Calculated properties

## Si (silicon) [Fd-3m, No. 227], ordered alloy with Pb substituting for 1 of 16 Si atoms, cell formula Si15Pb, SG F-43m, charge 0, shear plane (111), shear direction [11-2], other σij = 0
r2SCAN results
strain energy (at 1.4% shear strain): 0.7 meV/atom
strain energy (at 3.5% shear strain): 4.3 meV/atom
strain energy (at 7% shear strain): 16.4 meV/atom
strain energy (at 10.5% shear strain): 35.2 meV/atom
strain energy (at 14% shear strain): 59.3 meV/atom
strain energy (at 17.5% shear strain): 87.3 meV/atom

## AlN [P63mc], ordered alloy with Sn on 1 of 8 Al sites, wurtzite structure, neutral Al7SnN8 cell of symmetry P3m1, in shear on (10-10) along [-12-10], other stresses relaxed
r2SCAN results
remark: run without spin, though a magnetic state lies lower at the highest stress
strain energy (at 17.5% shear strain): 96.3 meV/atom
strain energy (at 21% shear strain): 136.1 meV/atom
strain energy (at 24.5% shear strain): 179.0 meV/atom
strain energy (at 26.2% shear strain): 200.7 meV/atom
strain energy (at 28% shear strain): 222.1 meV/atom

## SrTiO3 (strontium titanate) [Pm-3m, No. 221], cubic perovskite structure, relaxed shear deformation along [001] on (110)
r2SCAN results
remark: in r2SCAN the structure is unstable, or nearly so, even before it's strained
strain energy (at 42% shear strain): 770.5 meV/atom
strain energy (at 45.5% shear strain): 883.5 meV/atom
strain energy (at 49% shear strain): 996.6 meV/atom
strain energy (at 52.5% shear strain): 1106.0 meV/atom

## SiO2 [P3121], α-quartz structure, in tension along [2-1-10], other stresses relaxed
r2SCAN results
remark: past the peak, where the crystal may have given way; past the first instability in r2SCAN
strain energy (at 36.9% tensile strain): 608.1 meV/atom

## TiN (titanium nitride) [Fm-3m, No. 225], under isotropic tensile stress
r2SCAN results
remark: run without spin, though a magnetic state lies lower at the highest stress; past the first instability in r2SCAN
strain energy (at 6% mean linear strain): 235.9 meV/atom
strain energy (at 8% mean linear strain): 394.4 meV/atom
strain energy (at 10% mean linear strain): 580.5 meV/atom
strain energy (at 12% mean linear strain): 788.4 meV/atom
strain energy (at 14% mean linear strain): 1013.1 meV/atom
strain energy (at 16% mean linear strain): 1250.3 meV/atom

## SiC [P63mc], 4H polytype, in biaxial tension in (10-10), equal strains in the plane, free along its normal
r2SCAN results
strain energy (at 12% biaxial strain): 416.0 meV/atom
strain energy (at 14% biaxial strain): 540.0 meV/atom

## Ru (ruthenium) [Fm-3m, No. 225], under [100] uniaxial tensile stress
r2SCAN results
remark: past the first instability in r2SCAN
strain energy (at 7.5% tensile strain): 75.5 meV/atom
strain energy (at 10% tensile strain): 131.7 meV/atom
strain energy (at 12.5% tensile strain): 200.5 meV/atom
strain energy (at 15% tensile strain): 279.8 meV/atom
strain energy (at 17.5% tensile strain): 366.8 meV/atom
strain energy (at 20% tensile strain): 458.6 meV/atom

## Si3N4 (silicon nitride) [P6_3/m, No. 176], β-Si3N4 structure, (10-10)[-12-10] shear, other stress components relaxed
r2SCAN results
strain energy (at 1.4% shear strain): 0.8 meV/atom
strain energy (at 3.5% shear strain): 4.8 meV/atom
strain energy (at 7% shear strain): 18.9 meV/atom
strain energy (at 10.5% shear strain): 42.3 meV/atom
strain energy (at 14% shear strain): 74.5 meV/atom
strain energy (at 17.5% shear strain): 115.7 meV/atom